First-principles data

formula, case, method, remark, result
the reaction Zr(CH3O)(MeCp)* → Zr(MeCp)* + CH3O* on Si-terminated ZrSi2(021) (axes c < a < b), -, optB88-vdW//rev-vdW-DF2, this method puts whole depositions too far uphill, reaction energy (each species adsorbed separately) -0.28 eV
the reaction SiH4* → SiH3* + H* on Si-terminated tetragonal WSi2(112) precovered with 14.5 Si per nm², 1.24 nm² cell, optB88-vdW//rev-vdW-DF2, not checked against measurements; the surface itself rearranges; the layer rearranges into a lower form than its reference; an adsorbed state may be short-lived; the search may have missed a lower arrangement of the layer, reaction energy (each species adsorbed separately) -1.70 eV
surface reaction Al(Me-amd)(CH₃)* ⟶ Al(CH₃)* + Me-amd* on an Al-terminated NiAl(100) slab, "Me-amd: N,N'-dimethylacetamidinate", rev-vdW-DF2, this method puts whole depositions too far uphill, reaction energy (each species adsorbed separately) -0.20 eV
reaction TiCp2(NH)* → TiCp2* + NH* on N/Ti-terminated TiN(100), -, optB88-vdW//rev-vdW-DF2, this method puts whole depositions too far uphill, reaction energy (each species adsorbed separately) 2.11 eV
bond scission of adsorbed CF₃C(O)₂CC(CF₃)O that gives CF₃C(O)CC(CF₃)O* and O* on iridium (100), -, r²SCAN+rVV10//rev-vdW-DF2, not checked against measurements, reaction energy (each species adsorbed separately) -0.61 eV
the reaction SiFI* → SiF* + I* on Si-terminated Mo5Si3(110), -, optB88-vdW//rev-vdW-DF2, not checked against measurements, reaction energy (each species adsorbed separately) -0.53 eV
"a-SiOₓ (x = 1.75, Si₄₀O₇₀ model)", "reaction Si-Si + HCl → Si-Cl + H-Si of one molecule with one Si-Si bond, selected typical bond: 2.38 Å, target Si coordination: 3 O and 1 Si, leaving Si coordination: 3 O and 1 Si, angles to the bond at the leaving atom: 107°, 108°, 118°", PBE0-D3(BJ) on r²SCAN+rVV10 geometries, the same calculation in r2SCAN+rVV10 missed its lab check on reaction energies; the glass is a bond-switching model, "reaction energy (from the free gas and the empty glass, negative if favourable) 0.20 eV"
clean GaP(110) slab, "etch step (*F)(*PF)GaF2 → the surface without it + GaF3(g) (GaF3 leaving; once the site has reacted with 3 F2), 1.25 nm² supercell", rev-vdW-DF2//r²SCAN+rVV10, not checked against measurements, reaction energy (to the separated products) 1.56 eV; desorption energy of the gaseous product 1.62 eV
surface reaction SiCl₃_ads → SiCl₂_ads + Cl_ads on tetragonal MoSi₂(110) terminated by both Mo and Si atoms, -, r²SCAN+rVV10//rev-vdW-DF2, not checked against measurements, reaction energy (each species adsorbed separately) -0.36 eV
β-Si₃N₄(0001) slab with 6.0 NH₂ and 6.0 NH surface sites per nm², "reaction Ta-N-H* + Ti(NMe2)4 → Ta-N-Ti(NMe2)3* + HNMe2 (next cycle's ligand exchange; following N-H* + TaCl5 → N-TaCl4* + HCl and then N-TaCl4* + NH3 → N-TaCl3(NH2)* + HCl and then N-TaCl3(NH2)* + NH3 → N-TaCl2(NH2)2* + HCl and then N-TaCl2(NH2)2* + NH3 → N-TaCl(NH2)3* + HCl and then N-TaCl(NH2)3* + NH3 → N-Ta(NH2)4* + HCl; the grafted Ta is bonded to one NH of the surface), cell area 1.50 nm²", rev-vdW-DF2//r²SCAN+rVV10, not checked against measurements; other bonds change too, "reaction energy (from the separated reactants to the separated products) -0.21 eV; reaction energy (from the separated reactants to the adsorbed products, before desorption) -0.81 eV; desorption energy of the gaseous product 0.60 eV"
the reaction cyclo[C(CH3)(SiI)CHCHCHCH]* → cyclo[C(CH3)(Si)CHCHCHCH]* + I* on Sc/Si-terminated ScSi(010) (axes c < a < b), -, rev-vdW-DF2, not checked against measurements, reaction energy (each species adsorbed separately) -2.49 eV
reaction Al(iPr-amd)Cl2* → Al(iPr-amd)Cl* + Cl* on Al/Cu-terminated θ-CuAl2(101), "iPr-amd: N,N'-diisopropylacetamidinate", optB88-vdW//rev-vdW-DF2, this method puts whole depositions too far uphill, reaction energy (each species adsorbed separately) -0.23 eV
F-Ge(110) surface with each top Ge atom singly terminated, "etch step (*Ge)GeF3 + HF(g) → *GeH + GeF4(g) (HF breaking the last Ge-Ge back bond; once the site has reacted with 2 F2), cell area 1.36 nm²", RPBE//r²SCAN+rVV10, not checked against measurements; may include the relief of strain in an etched pit; other bonds change too, "reaction energy (from the separated reactants to the separated products) -1.49 eV; reaction energy (from the separated reactants to the adsorbed products, before desorption) -0.92 eV; desorption energy of the gaseous product -0.57 eV"
the reaction ZrHCp2Cl* → ZrCp2Cl* + H* on Al-terminated D023-ZrAl3(110), -, optB88-vdW//rev-vdW-DF2, this method puts whole depositions too far uphill, reaction energy (each species adsorbed separately) 0.21 eV
bond scission of adsorbed NH₂N that gives NHN* and H* on platinum (111), -, optB88-vdW//rev-vdW-DF2, not checked against measurements, reaction energy (each species adsorbed separately) 0.08 eV
MgF2(110), "ligand transfer F* + HBr → Br* + HF, which hands Br to a top Mg atom (originally bonded to 5 F), 1.58 nm² cell", rev-vdW-DF2//r²SCAN+rVV10, not checked against measurements; the ligand ends on another atom, reaction energy (from the separated reactants to the separated products) 0.48 eV
the reaction Si3H8* → SiH3SiH2* + SiH3* on Ni-terminated δ-Ni2Si(100) (axes b < a < c) precovered with 5.7 CO per nm², 1.05 nm² cell, r²SCAN+rVV10//rev-vdW-DF2, "not checked against measurements; the layer rearranges into a higher form than its reference, and a lower one may exist; it may split as it lands", reaction energy (each species adsorbed separately) -1.48 eV
the reaction Hf(NH2)I3* → Hf(HI)(NH)I2* on Hf/N-terminated HfN(100), -, RPBE//rev-vdW-DF2, this method puts whole depositions too far uphill, reaction energy (each species adsorbed separately) 2.17 eV
the reaction cyclo[CCH2CH2CHCHCH2CHCH]* + O* → cyclo[CCH2CH2CHCCH2CHCH]* + OH* on Rh(100), -, RPBE//rev-vdW-DF2, not checked against measurements, reaction energy (each species adsorbed separately) -0.31 eV
fluorinated (-111) facet of m-ZrO₂ carrying 18.0 F per square nanometre, "ligand transfer F* + HCOOH → HCOO* + HF, which hands HCOO to a top Zr atom (originally bonded to 5 F and 3 O), 1.33 nm² supercell", ωB97M-V//r²SCAN+rVV10, "not checked against measurements; the product has a lower form; the starting site has a lower form; the surface is metastable, as it has a lower form", reaction energy (from the separated reactants to the separated products) 0.14 eV; desorption energy of the gaseous product 0.52 eV
the reaction H2* → 2 H* on Mo(110) precovered with 1.7 acac per nm², "1.75 nm² cell, acac: acetylacetonate", r²SCAN+rVV10//rev-vdW-DF2, not checked against measurements; the search may have missed a lower arrangement of the layer, reaction energy (each species adsorbed separately) -1.28 eV
"loss of one H atom from adsorbed CH₃CH₂OH to the Ru(0001) surface, leaving CH₃CHOH* and H*, at a fluorine precoverage of 11.8 atoms per nm²", supercell area of 1.02 nm², optB88-vdW//rev-vdW-DF2, "not checked against measurements; includes a transfer of charge that depends on the cell, and is probably overstated", reaction energy (each species adsorbed separately) 0.43 eV
α-cristobalite SiO₂(101) surface with 4.9 single silanol groups/nm², "reaction O-Mg(C5H5)* + N2H4 → O-Mg(NHNH2)* + CpH (co-reactant's ligand exchange; following O-H* + MgCp2 → O-Mg(C5H5)* + CpH; the grafted Mg is bonded to one O and one OH of the surface), cell area 1.63 nm²", RPBE//r²SCAN+rVV10, not checked against measurements; other bonds change too, "reaction energy (from the separated reactants to the separated products) 0.30 eV; reaction energy (from the separated reactants to the adsorbed products, before desorption) 0.00 eV; desorption energy of the gaseous product 0.31 eV"
reaction Al(C2H5)(EtCp)* → Al(EtCp)* + C2H5* on Al-terminated Ni2Al3(10-11), -, optB88-vdW//rev-vdW-DF2, "this method puts whole depositions too far uphill; an adsorbate's ring lies on the surface, and has nearly left its metal", reaction energy (each species adsorbed separately) -0.19 eV
otherwise clean (110)-oriented AlAs surface, "reaction PHC(CH3)3* → PH* + H* + CH2C(CH3)2(g) (β-hydride elimination; the group's β H atom goes to a surface As atom that is bonded to its site) at two bonded surface atoms (Al-PHC(CH3)3 and As-H), 1.36 nm² supercell", RPBE//r²SCAN+rVV10, not checked against measurements, "reaction energy (to the separated products) 2.05 eV; reaction energy (to the adsorbed products, before desorption) 2.45 eV; desorption energy of the gaseous product -0.40 eV"
clean (10-10) facet of GaN, "etch step *NH2 + *NH → *N + NH3(g) (NH3 forming from NH2 and a neighbouring NH; once the site has reacted with 3 HBr), cell area 0.99 nm²", rev-vdW-DF2//r²SCAN+rVV10, not checked against measurements; the initial surface may have a lower form, "reaction energy (to the separated products) 3.57 eV; reaction energy (to the adsorbed products, before desorption) 2.43 eV"
AlF₃* dissociation to AlF₂* + F* on the RuAl(110) surface exposing both Al and Ru, -, rev-vdW-DF2, this method puts whole depositions too far uphill, reaction energy (each species adsorbed separately) 0.40 eV
"bare Si0.5Ge0.5(100), with buckled dimers (p(2×2))", "etch step (*Ge)2(*SiF)GeF → the surface without it + GeF2(g) (GeF2 leaving, with its neighbour's F; once the site has reacted with 1 F2), 1.22 nm² cell", rev-vdW-DF2//r²SCAN+rVV10, r2SCAN+rVV10 missed its lab check on desorption; for the first to leave a perfect terrace; one random arrangement of the alloy; other bonds change too, reaction energy (to the separated products) 3.87 eV; desorption energy of the gaseous product 0.89 eV
a-Al₃O₃N, "reaction Al-N + NH3 → Al-NH2 + H-N of one molecule with one Al-N bond, at one 1.88 Å bond picked for a low transition state and for a low product, with the attacked Al bonded to 4 O and 1 N, and the leaving N to 4 Al at angles of 89°, 109° and 110° to the bond", PBE0-D3(BJ) on r²SCAN+rVV10 geometries, the same calculation in r2SCAN+rVV10 missed its lab check on reaction energies; a learned potential made the glass; other bonds change too; the search is unsure in glasses with a metal; the attacked bond doesn't fully break, "reaction energy (from the free gas and the empty glass, negative if favourable) -1.08 eV"
Ta(CH₃O)(NH₃)* → Ta(CH₃O)(NH₂)* + H* on the N-terminated ε-TaN(10-11) surface, -, optB88-vdW//rev-vdW-DF2, this method puts whole depositions too far uphill, reaction energy (each species adsorbed separately) -1.56 eV
Si₄₀C₄₄H₆₀ model of a-SiC:H at 42 at% H, "reaction Si-C + CH3OH → Si-OCH3 + H-C of one molecule with one Si-C bond, site picked for a low product: 1.89 Å bond, attacked Si coordinated by 4 C, leaving C coordinated by 1 H and 3 Si at 84°, 113°, 116° to the bond", PBE0-D3(BJ) on r²SCAN+rVV10 geometries, the same calculation in r2SCAN+rVV10 missed its lab check on reaction energies; the glass is a bond-switching model, "reaction energy (from the free gas and the empty glass, negative if favourable) -1.65 eV"
amorphous CaMgSi2O6, "reaction Ca-O + NH3 → Ca-NH2 + H-O of one molecule with one Ca-O bond, at one 2.41 Å bond picked as typical, with the attacked Ca bonded to 7 O, and the leaving O to 1 Si and 3 Ca at angles of 98°, 101° and 161° to the bond", rev-vdW-DF2 on r²SCAN+rVV10 geometries, the same calculation in r2SCAN+rVV10 missed its lab check on reaction energies; a learned potential made the glass; other bonds change too; the search is unsure in glasses with a metal; the attacked bond doesn't fully break; includes a lasting rearrangement of the glass, "reaction energy (from the free gas and the empty glass, negative if favourable) 1.45 eV"